Calculated properties

Calculations on CaPtTe2Cl2 (#164) with r2SCAN+rVV10 yield a shear modulus of 15 GPa and a modulus of elasticity of 37 GPa.
With r²SCAN, we obtain for La2BiSbO4Se2 (Amm2) a shear modulus of 43 GPa and a modulus of elasticity of 110 GPa.
With BSE on r2SCAN, we obtain for Mg3Si(BO3)2(CO3)2 (#148) a X-ray linear dichroism (XLD) at the boron K edge of 29.50 Mb.
With r²SCAN, we obtain for HgZnGeS4 (#82) a formation energy from the elements of -0.51 eV/atom.
With r2SCAN+rVV10, we obtain for Tl4BaSe7 (P4/mbm) a theoretical Kane parameter Ep for the transition across the lowest direct bandgap of 0.00 eV.
Calculations on HfTiN2 (#194) with r²SCAN yield a formation energy from the elements of -1.88 eV/atom.
Calculations on Hf6Fe23 (#225) with r2SCAN, Reuss's bound at 300 K yield a bulk modulus (Reuss bound) at 300 K calculated with r²SCAN of 147.6 GPa.
Calculations on beta-silicon carbide (gap: HSE06, wavelength: 589, thickness: 500) with r2SCAN with independent particles and HSE06's gap, at long wavelengths yield a static refractive index in the independent-particle approximation of 2.47 and a static birefringence Δn (IPA) of 0.000. When it is measured, the refractive index is 2.6446 (β, at 616 nm). When SiC (moissanite, P63mc) is measured, the size of the birefringence is 0.043 (synthetic).
With G0W0 from r2SCAN (with r2SCAN's spin-orbit coupling added), we obtain for ZnSiAs2 (I212121) a theoretical smallest direct gap from G0W0 with spin-orbit coupling of 1.80 eV and a smallest vertical gap minus band gap by single-shot GW including spin-orbit effects of 0.07 eV.
Calculations on NaTiWCo2As3 (#156) (temperature: 300) with Boltzmann equation in PET-MAD, on a structure that the potential relaxed and DFT didn't yield a fractional contribution of the wave-like channel to κph at T = 300 K from the BTE using a machine-learning potential (MLP) of 1.47 %, a τ_4ph⁻¹/τ_tot⁻¹ for heat-carrying phonons at T = 300 K (machine-learned potential, Boltzmann equation) of 4.7 %, a MLIP-BTE mean free path Λ50 at 50% thermal conductivity accumulation at 300 K of 34.1 nm, an aa component of the lattice thermal conductivity tensor at 300 K (phonon Boltzmann equation, ML interatomic potential) of 9.88 W/m·K, a MLIP-based phonon thermal conductivity in the b direction at 300 K from Boltzmann transport theory of 9.88 W/m·K and a lattice contribution to the c-axis thermal conductivity at 300 K from Boltzmann transport theory with a machine learning potential (MLP) of 1.13 W/m·K.
With r²SCAN, we obtain for Ba7Zr6TiO21 (#148) a ρ of 6.17 g/cm³ and an energy of cohesion of 6.79 eV/atom.
With r2SCAN+rVV10, we obtain for Li2MgSe2 (P-3m1) a net magnetization of 0.00 μ_B/atom.
With r²SCAN, we obtain for the (01-18) surface of Li2YScSe2S2 (R-3m) a surface energy per unit area of 0.47 J m⁻².
Calculations on Ba2GaTaO6 (Fm-3m) (temperature: 300) with HSE yield a lattice thermal conductivity along the most conductive direction at 300 K from the Boltzmann transport equation with HSE06 of 7.55 W/m·K, an average isotopically pure lattice thermal conductivity at 300 K (BTE, HSE06) of 7.60 W/m·K, a relative weight of the four-phonon channel in the scattering of phonons that carry heat, from HSE06-based Boltzmann transport at 300 K of 5.4 %, a phonon mean free path at which the normalized cumulative κL reaches 0.5 (BTE with HSE06, T = 300 K) of 19.4 nm, a lattice thermal conductivity along the a axis at 300 K from the Boltzmann transport equation with HSE06 of 7.55 W/m·K and a BTE-calculated LTC along the b axis at 300 K using HSE06 of 7.55 W/m·K.
With HSE, we obtain for Pb4HfTi3O12 (#107) a theoretical E_gap with SO coupling of 3.25 eV, a ρ of 8.20 g/cm³ and an energy relative to competing phases of 23 meV per atom.
With r²SCAN, we obtain for ScAl3N4 (#31) a formation energy from the elements of -1.66 eV/atom.
With r²SCAN, we obtain for Sr2AgCu2V3O12 (#88) a ρ of 4.92 g/cm³, an energy relative to competing phases of 38 meV per atom and an energy of cohesion of 5.37 eV/atom.
Calculations on wurtzite AlSb (P63mc) with r²SCAN yield a net magnetization of 0.00 μ_B/atom.
Calculations on the (20-21) facet of thorium monosulfide (ThS) (#194) with r²SCAN yield an electron work function of 3.05 eV. When ThS (Fm-3m) is measured, the work function is 3.4 eV (Richardson value, A = 100 A/cm2K2, thermionic emission).
Calculations on GeIr2S3 (#4) with r2SCAN+rVV10 yield a volume per atom of 15.7 Å^3/atom.
With Boltzmann equation in r2SCAN, we obtain for lead sesquioxide (Pb2O3) (#14) a wave-like tunneling fraction of the lattice thermal conductivity at 300 K from the Boltzmann transport equation with r2SCAN of 19.19 %, a lattice thermal conductivity anisotropy κ_max/κ_min at 300 K (r2SCAN) of 1.2, a lattice thermal conductivity along the least conductive direction at 300 K (r2SCAN) of 1.75 W/m·K, a mean fractional phonon linewidth ⟨Γ/ω⟩ at T = 300 K from r²SCAN of 3.6 % and a BTE-calculated mean phonon thermal conductivity κph at 300 K using the r²SCAN functional of 1.99 W/m·K.
With DD-RSH-CAM, we obtain for MgBeSi2N4 (#31) a theoretical smallest vertical gap relative to the band gap Eg, both from DD-RSH-CAM of 0.02 eV.
With r2SCAN+rVV10, we obtain for CsKHgGe (#40) a net magnetization of 0.00 μ_B/atom.
Calculations on Ag2HgGeTe4 (#82) with r2SCAN+rVV10 yield a volume per atom of 31.7 Å^3/atom.